Simulation summary

Al2Te3 (Imm2) by r2SCAN -> lowest optical-branch frequency at the BZ center (negative for an imaginary mode) 40.58 cm-1, mean κ_lat (T = 300 K) 6.693 W/m·K, directionally averaged lattice thermal conductivity at 300 K without isotope scattering 7.008 W/m·K